1. (001) MoUC2 surface in Pnma, No. 62, 16.5 Å thick film: r2SCAN+SOC WF 4.81 eV
2. (110) Zn2Au3Ti surface in P4/mmm, No. 123, 8.6 Å thick film: HSE WF 4.47 eV
3. CoCr2Se4 in C2/m, (110) surface, 10.2 Å film: HSE WF 5.50 eV
4. (001) Ru6NbTi5 surface in Immm, No. 71, 19.5 Å thick film: GGA-PBEsol WF 4.55 eV
5. (010) Zn2Au2Pd5 surface in C2/m, No. 12, 7.9 Å thick film: HISS WF 4.94 eV
6. (100) In2Ag2Au3 surface in C2/m, No. 12, 11.8 Å thick film: DFT-LDA WF 4.63 eV
7. (001) NiTi3 surface in Cmcm, No. 63, 6.1 Å thick film: vdW-DF2 WF 4.33 eV
8. (110) PdRh2Ti3 surface in P4/mmm, No. 123, 8.2 Å thick film: r²SCAN WF 4.20 eV